{"compound": "Ra2EuSbO6", "space_group": "Fm-3m", "system": "151Eu Mössbauer spectrum", "method": "DFT (r2SCAN)", "Eu isomer shift relative to EuF3 [mm/s]": 2.1}
{"compound": "EuCdO2H2Cl2", "space_group": "P3m1", "system": "Mössbauer signal from 151Eu nuclei", "method": "DFT (r2SCAN)", "Eu isomer shift relative to EuF3 [mm/s]": -11.0, "Mössbauer quadrupole coupling of europium [mm/s]": 16.30, "EFG tensor eigenvalue V_zz for Eu [×10²¹ V/m²]": 13.0, "asymmetry parameter of the electric field gradient at Eu": 0.00}
{"compound": "V2EuCa2O8", "space_group": "R-3m", "system": "Mössbauer signal from 151Eu nuclei", "method": "DFT (r2SCAN)", "Eu isomer shift relative to EuF3 [mm/s]": -11.8, "Mössbauer quadrupole coupling of europium [mm/s]": -34.71, "EFG tensor eigenvalue V_zz for Eu [×10²¹ V/m²]": -27.6, "asymmetry parameter of the electric field gradient at Eu": 0.00}
{"compound": "EuAgRb2F6", "space_group": "P-1", "system": "Mössbauer signal from 151Eu nuclei", "method": "DFT (r2SCAN)", "Eu isomer shift relative to EuF3 [mm/s]": 0.9}